Compound & Space group & Theory & Unscreened plasma energy of free electrons [eV] & Lowest plasmon [eV] & Sunlight absorbed by an opaque piece [%] & Daylight through a 10 nm film [%] & Mean interband ε2 from 800 to 2500 nm \\
\hline
Pu3SnC & Pm-3m & DFT (r2SCAN) & 1.24 & 12.90 & 52 & 23 & 18 \\